[HSE06-D3(BJ)//r2SCAN+rVV10] (101) surface of α-cristobalite SiO2 with 4.9 Q³ silanols per nm², reaction Sn-O-H* + ZnEt2 → Sn-O-ZnEt* + C2H6 (next cycle's ligand exchange; following O-H* + SnCl4 → O-SnCl3* + HCl and then O-SnCl3* + H2O → O-SnCl2(OH)* + HCl and then O-SnCl2(OH)* + H2O → O-SnCl(OH)2* + HCl and then O-SnCl(OH)2* + H2O → O-Sn(OH)3* + HCl; the grafted Sn is bonded to one O and one OH of the surface), 1.63 nm² cell (remark: the starting surface has a lower form): calculated gap of the thin slab with its surface states (before the step) = 6.18 eV, highest occupied level of the slab (before the step, relative to vacuum) = -8.82 eV, lowest unoccupied level of the slab (before the step, relative to vacuum) = -2.64 eV, calculated gap of the thin slab with its surface states (at the transition state) = 4.20 eV, calculated gap of the thin slab with its surface states (after the step, with any gaseous product gone) = 4.50 eV, highest occupied level of the slab (after the step, with any gaseous product gone, relative to vacuum) = -6.94 eV
[HSE06-D3(BJ)//r2SCAN+rVV10] β-Si3N4(10-10) with 4.5 NH2 and 4.5 NH per nm², etch step (*N)2Si(OH)2 + H2O(g) → (*N)Si(OH)3 + *NH (H2O breaking the Si-N back bond, with a neighbouring group of the surface as the proton's relay; once the site has reacted with 1 H2O), 1.32 nm² cell: calculated gap of the thin slab with its surface states (before the step) = 4.92 eV, highest occupied level of the slab (before the step, relative to vacuum) = -5.86 eV, lowest unoccupied level of the slab (before the step, relative to vacuum) = -0.94 eV, calculated gap of the thin slab with its surface states (with the products adsorbed) = 4.69 eV
[HSE06-D3(BJ)//r2SCAN+rVV10] Si(100)-(2×1), with one H on each dimer atom, reaction Si-H* + PO(OMe)3 → Si-PO(OMe)2* + MeOH (ligand exchange on a hydrogen-ended surface), 1.18 nm² cell (remark: its k-points omit Γ, so the gap may be too wide): calculated gap of the thin slab with its surface states (before the step) = 2.12 eV, highest occupied level of the slab (before the step, relative to vacuum) = -5.50 eV, lowest unoccupied level of the slab (before the step, relative to vacuum) = -3.38 eV, calculated gap of the thin slab with its surface states (at the transition state) = 2.11 eV, calculated gap of the thin slab with its surface states (after the step, with any gaseous product gone) = 2.12 eV, highest occupied level of the slab (after the step, with any gaseous product gone, relative to vacuum) = -5.18 eV